First-principles data

Calculations on the reaction [C2H2N3]* + HfCp(NMe2)3 → NMe2* + [C2H2N3]Hf(C5H5)(NMe2)2* (HfCp(NMe2)3 = (cyclopentadienyl)tris(dimethylamido)hafnium) at a full inhibitor layer of 1,2,4-triazole (bound by triazole + OH* → C2H2N3* + H2O; 4.2 per nm²), less one molecule per cell, on a-HfO₂ with an OH site density of 6.7 sites/nm² (1.19 nm² supercell) with HSE06-D3(BJ)//r2SCAN+rVV10 (remark: not checked against measurements; an unconfirmed saddle; one patch of a glass that a learned potential made) yield a transition-state energy referenced to the reactants at infinite separation of 0.31 eV and an energy barrier with respect to the adsorbed state of 1.44 eV.

Calculations on the reaction MoOF4 → MoF4* + O* at a full inhibitor layer of aniline (bound by aniline → C6H6N* + ½ H2; 2.7 per nm²), less one molecule per cell, on pristine W(110) (1.48 nm² supercell) with rev-vdW-DF2//r2SCAN+rVV10 (remark: not checked against measurements; from a constrained structure, not a true saddle) yield a transition-state energy referenced to the reactants at infinite separation of -3.95 eV and a ΔETS, inhibited minus uninhibited surface, each at its best site of -0.36 eV.

Calculations on the reaction HfCpCl3 → Hf(C5H5)Cl2* + Cl* (HfCpCl3 = trichloro(cyclopentadienyl)hafnium) at a full inhibitor layer of acetic acid (bound by AcOH → C2H3O2* + ½ H2; 6.7 per nm²) on pristine Cu(111) (1.48 nm² supercell) with rev-vdW-DF2//r2SCAN+rVV10 (remark: not checked against measurements; an unconfirmed saddle; the inhibitors move aside, over an unknown barrier) yield a transition-state energy referenced to the reactants at infinite separation of 0.78 eV, an energy barrier with respect to the adsorbed state of 1.15 eV and a ΔETS, inhibited minus uninhibited surface, each at its best site of 1.35 eV.

Calculations on the reaction MoO2Cl2 → MoO2Cl* + Cl* at a full inhibitor layer of acetylacetone (enol) (bound by Hacac + OH* → C5H7O2* + H2O; 2.8 per nm²), less one molecule per cell, on Co native oxide surface model: wurtzite CoO(0001), 5.7 OH/nm², all bridging (1.40 nm² supercell) with optB88-vdW//r2SCAN+rVV10 (remark: not checked against measurements; from a constrained structure, not a true saddle; this method nearly closes the oxide's gap) yield a transition-state energy referenced to the reactants at infinite separation of -2.52 eV and a ΔETS, inhibited minus uninhibited surface, each at its best site of -0.24 eV.